SrCu2SiSe4 (space group I222) / LDA / formation energy from the elements: -0.70 eV per atom
MgCd2SSe2 (space group P3m1) / RPA@r2SCAN / formation energy from the elements: -0.99 eV per atom